DFT results

[HISS] MnCrNb₂ in Fm3̄m, #225: calculated energy gap = 0.00 eV
[DFT-PBEsol] K4InI3Br2 in C2/m, +3% uniaxial strain along [010], other dimensions held: calculated lowest direct band-gap energy E_dir = 2.656 eV
[PET-OMat-S (machine-learned potential)] WHf₂N₃ in Immm, #71: average volume per atom = 11.2 Å³ per atom
[HSE12s] ordered Na₀.₅Li₀.₅BeP in P3̄m1, #164: calculated energy gap = 2.23 eV
[DFT-r2SCAN] GaNb₅ in P2/m, #10, -1.5% uniaxial strain along [100]: unit cell dimension a = 4.405 Å, unit-cell edge length b = 3.463 Å, lattice parameter c = 7.199 Å, density ρ = 8.484 g/cm^3, mean distance to the closest neighbouring atom = 2.796 Å, min. Nb–1NN distance = 2.789 Å
[DFT-r2SCAN] AlGa₂BAs₄ in I4̄2m, #121: minimum optical phonon frequency ω_min at the Γ point (imaginary modes negative) = 105.2 cm⁻¹, mean κ_lat (T = 300 K) = 41.99 W/(m K), κL (⊥ c, 300 K) = 44.32 W/(m K), c-axis κ_lat at 300 K = 37.34 W/(m K), direction-averaged lattice contribution to the thermal conductivity at 300 K with every element isotopically pure = 42.92 W/(m K)
[SG4] MoTiC in R3̄m, #166: average volume per atom = 12.4 Å³ per atom
[DFT-PBEsol] Mg2Hg2Zn3Te7 in R3m: minimum optical phonon frequency ω_min at the Γ point (imaginary modes negative) = 14.26 cm⁻¹
[DFT-PBEsol] BaMg4O5 in C2/m: average volume per atom = 12.1 Å³ per atom
[WC] AuLi₂As in Cmcm, #63 (remark: doubtful: it includes the strain energy of another functional's geometry): ΔHf = -0.55 eV atom⁻¹
[r2SCAN+rVV10+SOC] ordered SbSI₀.₇₅Cl₀.₂₅ in Cm, #8 (remark: doubtful: it includes the strain energy of another functional's geometry): ΔHf = -0.48 eV atom⁻¹
[PET-OMAD-S (machine-learned potential)] ordered PbHg₂Se₁.₅S₁.₅ in P1, #1, +2% biaxial strain in the (001) plane: energy relative to the unstrained structure = 0.763 meV atom⁻¹, direction-averaged in-plane stress σip (positive for tension) = 0.198 GPa
[DFT-r2SCAN] TlKS₃ in Cmc2₁, #36, +1.12% shear strain between [001] and [010] (remark: doubtful): average ε∞ = 5.896, isotropically averaged refractive index n(λ → ∞) = 2.428
[MACE-MPA-0 (machine-learned potential)] IrPtAl2 in Cmmm: bulk modulus = 248 GPa
[DFT-PBEsol] RbBrCl₂ in P6₃/mmc, #194: average volume per atom = 43.9 Å³ per atom
[LAK] Al₄La₃Ge₂ in P6̄2m, #189: mean density of states in a window of roughly ±0.2 eV centred on EF = 0.297 states/eV per atom